Computed values

(101) face of α-cristobalite SiO2 bearing 2.4 –OSi(CH3)3 and 2.4 –OH groups per square nanometer, band of the symmetric C-H stretch of CH3 bonded to Si (3 modes per cell) at the reacting site before the step O-H* + HfCl4 → O-HfCl3* + HCl, 1.6 nm² cell by DFT (PBEsol) (remark: one of several forms of this termination) -> mean length of the stretching bonds 1.103 Å